zircon-type HfSiO4, Al–Al defect pair (Al_{Si}–Al_{Si}), charge -1, spin 1/2, about Cs symmetry, nucleus: Al with 4 O at 1.70 to 1.81 Å, part of the defect, 1.81 Å from the atom with the most spin
functional: HSE06
remark: this charge is never the stable one; the isotropic part lacks core polarization
smallest-magnitude principal component of A(²⁷Al): -18.5 MHz
²⁷Al principal hyperfine constant Aii (middle in magnitude): -22.3 MHz
principal ²⁷Al hyperfine coupling of largest magnitude: -23.2 MHz

chromium-doped HfO2 in the polar Pca2_1 phase, Cr on 12.5% of cation sites with compensating V_O on 3.12% of O sites, stress-free, one quasi-random Hf28Cr4O62 cell, uniform polarization reversal through the tetragonal structure
functional: r2SCAN+rVV10
remark: the tetragonal structure is distorted
cell volume per cation at the saddle point: 32.92 Å^3
theoretical band-gap energy (at the transition state): 2.25 eV